At the r²SCAN and r²SCAN+rVV10 level, Ba3SbP (P21/c) shows a highest polar longitudinal frequency of 244 cm-1.

At the DFT (r2SCAN) level, rhombohedral NdAl3(BO3)4 shows a largest Pockels coefficient of 1.46 pm/V, a largest n3r of 8.38 pm/V and a largest n3r over the permittivity along the field of 0.87 pm/V.